Simulation summary

RPA@r2SCAN predicts that TiNiSb [P4/nmm] has a heat of formation of -0.48 eV per atom.
r2SCAN predicts that In4GaAs3Sb2 [R3m] (at 1.5 GPa) has a computed band gap of 0.00 eV.
PET-OMat-S (machine-learned potential) predicts that Ce<sub>3</sub>YO [Pm-3m, #221] (at 0.5 GPa) has an atomic volume of 24.1 Å³/atom.
MS-PBEl predicts that W<sub>2</sub>NbIr [P4<sub>2</sub>/mmc, #131] (on the lattice of Ta2NbIr) has a density of states within about 0.2 eV of the Fermi energy of 1.210 states/eV per atom.